crystal; system; functional; electron affinity [eV]
wurtzite SiC; (11-20) surface plane, slab thickness 4.6 Å, H-passivated; DFT-PBE; 1.79